Simulation summary

compound; symmetry; theory; density of states within about 0.4 eV of the Fermi energy [states/eV per atom]; spin polarization P close to the Fermi level [%]; largest on-site spin moment [Bohr magnetons]
cubic Co4FeHf; F-43m; LDA; 1.360; -57.74; 2.676